DFT results

Calculations on the aqueous cleavage of the Sc-O bond of Sc(OH)2(H2O)-OSi(OH)3 (a cluster model of a silicate of Sc) by H2O2 (keeping its O-O bond) (3 further explicit waters, etchant at 1 mol/L, a path on which the metal first binds the new group) with ωB97M-V/C-PCM//B3LYP-D4 (remark: this method missed its lab check; includes the metal's uptake of water; the metal may hold too few waters; forms with a further bridge, which can be much lower, were left out) yield a Gibbs free energy of the reactant complex relative to the separated reactants at 25 °C of -61.9 kJ mol⁻¹, an activation free energy from the separated reactants to the first transition state (Sc–O bond formation) at 25 °C of -27.1 kJ mol⁻¹, a Gibbs free energy at 25 °C of intermediate Int1 (after the metal binds a new ligand other than water, before bond cleavage) referenced to the infinitely separated reactants of -54.8 kJ mol⁻¹, a Gibbs free energy of TS2 (2 H transfers) relative to the separated reactants at 25 °C of -35.2 kJ mol⁻¹, a G(INT2) − G(separated reactants) at 25 °C (bond intact, new non-aqua ligand on the metal) of -65.7 kJ mol⁻¹ and a Gibbs free energy of TS3 (2 H transfers) relative to the separated reactants at 25 °C of -36.6 kJ mol⁻¹.
With r2SCAN+rVV10, we obtain for the reaction SiH3* → SiH2* + H* (decomposition of an adsorbed fragment; the group's H moves to a surface Si atom that is bonded to its site) at the two atoms of one dimer (Si-SiH3 and bare Si) on otherwise H-covered cubic SiC(001)-2×1 (3C polytype) (periodic surface cell, 1.52 nm²) (remark: not checked against measurements) a reaction energy (negative = exothermic) of 0.05 eV.
With PBEsol on r2SCAN+rVV10 geometries, we obtain for FE HfO2(111) (Pca2_1) between (111)-oriented chromium plates with no voltage across them (film thickness 6 cation planes, BCC Cr electrodes strained to the film, sharp interfaces, single domain, cubic fluorite reference for P) (remark: the same calculation in HSE06 missed its lab check; the electrode is strained by up to 5.6%; sensitive to spin) an electron injection barrier at the electrode from which the polarization points away of 1.17 eV, an electron injection barrier at the electrode to which the polarization points of 1.58 eV, a hole SBH at the interface on the tail side of the polarization vector of 3.24 eV and a Schottky barrier for holes ΦBp (P toward the contact) of 2.83 eV.
Calculations on the aqueous cleavage of the Ge-Ge bond of GeH3-GeH3 (a cluster model of germanium) by acid hydrolysis with H3O⁺ (3 further explicit waters, etchant at 1 mol/L, direct path with no adduct) with ωB97M-V/SMD//B3LYP-D4 (remark: this method missed its lab check) yield a Gibbs free energy of the reactant complex relative to the separated reactants at 25 °C of 34.4 kJ mol⁻¹, a Gibbs free energy of the transition state (Ge–O formation, Ge–Ge cleavage and 2 H transfers) relative to the separated reactants at 25 °C of 192.7 kJ mol⁻¹ and a G(product complex) − G(separated reactants) at 25 °C of 41.2 kJ mol⁻¹.